At the LAK level, In₂Al₂PAs₃ in Cmmm (4 GPa) shows an electronic density of states near the Fermi level (within about 0.2 eV) of 0.419 states/eV per atom.

According to GW (G₀W₀@PBEsol), antifluorite Mg2Ge in Fm-3m has a calculated VBM–CBM gap of 0.51 eV. Experimentally, Mg2Ge (Fm-3m) has a band gap of 0.55 eV (polycrystal, thermal gap, extrapolated to 0 K).

According to OFR2, FeCo₂Ni₂Pt in Amm2 (ordering with Amm2 symmetry, 57% of pairs unlike) (remark: doubtful: it includes the strain energy of another functional's geometry) has an energy difference ΔE with respect to the Cm ordered configuration of -4.020 meV atom⁻¹.

At the PBEsol level, BiF3 in P63/mmc (at 7.5 GPa) shows an E_onset (α = 10 μm⁻¹) of 5.442 eV, a power reflection coefficient at 589 nm of 12.17 %, a refractive index n (λ = 589 nm) of 2.072, an extinction coefficient at 589 nm of 0.000, a refractive index n (λ = 193 nm) of 2.518 and an extinction coefficient at 193 nm of 1.243. Experiment gives BiF3 (phase not stated) at ambient pressure a refractive index of 1.64 (at 10000 nm).

According to PBEsol, RhNiAgIn₃ in Amm2 has a ΔHf of -0.16 eV atom⁻¹.

According to r2SCAN, Sc₃HfCo₄ in Pmmm (+1.5% biaxial strain parallel to (001)) has a total magnetic moment per atom of 0.20 μ_B/atom.

At the r2SCAN+rVV10 level, PdSe in P6₃/mmc shows a ΔHf of -0.31 eV atom⁻¹.

At the PBEsol level, InGa5Al2As8 in C2 (at 3 GPa) shows a calculated VBM–CBM gap of 0.81 eV.

According to HSE06, Co₂AlSn₂ in P3̄m1 (+2% biaxial strain parallel to (101̄0)) has a calculated VBM–CBM gap of 0.00 eV.

According to HSE06, Pb₂CaB₆O₁₂ in R3̄ has a calculated minimum direct band gap of 5.779 eV.

At the PET-OMat-S (machine-learned potential) level, In₇P₆Sb in R3m shows a ΔHf of -0.19 eV atom⁻¹.

At the PBEsol level, Cs₂CdSnTeSe₃ in Cmm2 shows a me* of 0.78 mₑ.